Formula; Case; Method; Remark; Result
extra Ga atom at an interstitial site near the amorphous Al2O3/amorphous InGaZn4O7 interface; 6.7 Å into the amorphous InGaZn4O7 from interface 2, bonded to 5 O at charge +3; TASK; "one site in one model; shallow levels aren't counted; includes a wider rearrangement of the stack; the defect moves or rebonds away from this site"; stable charge across the gap of amorphous InGaZn4O7 3 e
reaction Ir(MeCp)(cod)* + O* → Ir(cyclo[CCH2CH2CHCHCH2CH2CH])(MeCp)* + OH* on Ir(211) precovered with 7.7 O per nm²; 1.82 nm² cell, cod: 1,5-cyclooctadiene; optB88-vdW//rev-vdW-DF2; "the same calculation in rev-vdW-DF2 missed its lab check on clean surfaces' barriers; it binds differently on the clean surface; the clean surface's cell may differ in width"; energy of the transition state less that on the clean surface, both relative to the gas 2.67 eV
amorphous Ga-Zn oxide (Ga:Zn = 5:1); "Ga atom (with a share of the trapped electrons; neighbours O at 1.91, 1.92, 2.10 and 2.17 Å; nearest metal Ga at 2.40 Å; 4.66 Å from the defect) at interstitial H (charge -1; as a hydroxyl; nearest metals Ga at 2.3 Å, Ga at 2.4 Å, Ga at 2.4 Å, Zn at 2.7 Å and Ga at 3.1 Å)"; LAK ΔSCF on r2SCAN geometries; "not checked against measurements; a learned potential made the glass; metals trap two of the electrons; includes a lasting rearrangement of the glass; without the cell's charged background, about 0.2 eV higher per unit of positive charge"; core-level Ga 2p binding-energy shift (relative to its element's mean in the defect-free film) -0.46 eV
fluorinated monoclinic HfO2(-111), with 18.3 F per nm²; ligand transfer F* + SiCl(CH3)3 → Cl* + SiF(CH3)3, which hands Cl to a top Hf atom (originally bonded to 5 F and 3 O), 1.31 nm² cell; r2SCAN+rVV10; "the starting site has a lower form; the surface is metastable, as it has a lower form"; "Bader charge of the reacting Hf atom at the transition state 2.79 e; Bader charge of the reacting F atom at the transition state -0.82 e; Bader charge of the reacting Si atom at the transition state 2.91 e; Bader charge of the reacting Cl atom at the transition state -0.64 e"